{"formula": "HfTaAsP", "sg": "P-6m2, No. 187", "xc": "MACE-MPA-0 (machine-learned potential)", "lowest zone-centre optic mode frequency (negative when imaginary) [cm-1]": 66.26}
{"formula": "MgLuAlO4", "sg": "Imma, No. 74", "case": "+2% uniaxial strain along [010], other dimensions held", "xc": "r2SCAN", "lowest zone-centre optic mode frequency (negative when imaginary) [cm-1]": 75.51, "average electronic part of the relative permittivity": 3.347, "n_avg (long-wavelength limit, mean over directions)": 1.829}
{"formula": "MgCd2Zn5Se8", "sg": "P3m1, No. 156", "xc": "PET-OMat-S+D3(BJ) (machine-learned potential)", "lowest zone-centre optic mode frequency (negative when imaginary) [cm-1]": 19.22, "average κL at room temperature [W m⁻¹ K⁻¹]": 4.344, "basal-plane (⊥ c) lattice thermal conductivity at room temperature [W m⁻¹ K⁻¹]": 4.917, "lattice contribution to the c-axis thermal conductivity at room temperature [W m⁻¹ K⁻¹]": 3.199, "mean κ_lat of the monoisotopic crystal at room temperature [W m⁻¹ K⁻¹]": 4.471}
{"formula": "CuAsS", "sg": "P-3m1, No. 164", "xc": "HSE06", "lowest zone-centre optic mode frequency (negative when imaginary) [cm-1]": 54.20}